First-principles data

## quartz (SiO2) (P3221, trigonal), P replacing O
HSE06 results
remark: not checked against measurements
emission bandwidth at 300 K for hole capture by a center of charge -1: 0.75 eV

## amorphous InGaZnO4 (cooled at 270 K/ps), Ga atom (bonded to 5 O at 1.90 to 2.00 Å), defect-free, quenched sample 8
r2SCAN results
remark: such values missed their lab check; a learned potential made the glass
⁷¹Ga C_Q: 16.0 MHz
EFG asymmetry parameter η: 0.40

## Cu (Fm-3m, cubic), free-standing [111] nanowire (d = 0.99 nm), 42 atoms per repeat
r2SCAN results
density of states at the Fermi level: 0.240 states/(eV atom)

## Al(CH3)2F adsorbed on Mo(111)
rev-vdW-DF2 results
remark: this method missed its lab check
ΔE_ads (negative for stable adsorption): -3.02 eV
formation energy w.r.t. Al(s) + CH4(g) + HF(g) + H2(g): -3.12 eV

## β-Si3N4(0001) with surface densities of 6.0 nm⁻² for NH2 and 6.0 nm⁻² for NH, band of the skeletal bend at C bonded to Mo and O (mixed with the skeletal bend at Mo bonded to five C and N; the lower in wavenumber of 2 such; one mode per cell) at the reacting site after the step Mo(CO)6 → Mo(CO)5* + CO, 1.5 nm² cell
rev-vdW-DF2 results
remark: such values missed their lab check in r2SCAN+rVV10; the product may have lower forms
harmonic frequency: 472 cm-1

## zinc-blende AlAs (F-43m), B on Al's site, neutral, 1e20 defects/cm³
PBEsol (partly with r2SCAN force constants) + T-matrix and Boltzmann transport results
remark: the same calculation in r2SCAN missed its lab check
avg. phonon-defect scattering rate (ΔM only, f = 0.5 THz): 0.00091 ns⁻¹
avg. phonon-defect scattering rate (ΔM only, f = 1 THz): 0.016 ns⁻¹
avg. phonon-defect scattering rate (ΔM only, f = 1.5 THz): 0.10 ns⁻¹
avg. phonon-defect scattering rate (ΔM only, f = 2 THz): 0.54 ns⁻¹
avg. phonon-defect scattering rate (ΔM only, f = 3 THz): 4.6 ns⁻¹
avg. phonon-defect scattering rate (ΔM only, f = 4 THz): 5.7 ns⁻¹

## the gas-phase dissociative ionization e⁻ + WH → W⁺ + H + 2 e⁻
r2SCAN-D4//ωB97X-D3(BJ) results
remark: not checked against measurements; includes a large, rough spin-orbit shift
Eth (thermochemical, 0 K): 10.72 eV

## rutile TiO2 (P42/mnm, tetragonal), P interstitial
HSE06 results
remark: this charge state isn't settled
nearest-neighbour P–O distance, charge state +5: 1.53 angstrom